compound  system  theory  remark  reaction energy (from the separated reactants to the adsorbed products, with the surface annealed) [eV]
clean W(110)  reaction iPrOH → OiPr* + H* (by O-H scission; iPrOH = isopropanol), supercell area of 1.13 nm²  RPBE//r²SCAN+rVV10  not checked against measurements  -1.38